HISS gives GaIn4PAs4 (R3m) (ε_biax = +1.5% in the (0001) plane) a calculated E_g (direct) of 0.845 eV, an energy difference ΔE with respect to the unstrained lattice of 5.402 meV atom⁻¹ and a mean in-plane stress σ_∥ (positive = tensile) of 2.146 GPa. HSE06 hybrid DFT predicts that Rb4PdPtH4 (Cmmm) (on the lattice of Cs4PdPtH4) has a calculated E_g (direct) of 1.802 eV.